Simulation summary

formula, symmetry, functional, mean nearest-neighbour (NN) distance of aluminum for a coordination number of 12 [Å]
Mn2Ni10AlGa3, "Amm2, #38", DFT (PBEsol), 2.520